Calculated properties

monoclinic Ge7C [Pm]; PBEsol; bulk modulus B0 80 GPa
CrTaAs2 [P-3m1]; r2SCAN+rVV10; electronic density of states near the Fermi level (within about 0.4 eV) 0.471 states/eV per atom; maximum local spin moment 3.177 μ_B